Simulation summary

According to r²SCAN+rVV10, WOBr3 (P42/mnm) has a net magnetic moment of 0.0 μB per atom.

According to HSE, LaTaO4 (P21/m) has a net magnetic moment of 0.0 μB per atom.

According to r²SCAN+D4, Br₆Ga₂Si (P1̄, triclinic) has a net magnetic moment of 0.0 μB per atom.

At the r²SCAN+rVV10 level, cesium lutetium selenide (CsLuSe₂) (P6₃/mmc, hexagonal) shows a net magnetic moment of 0.0 μB per atom.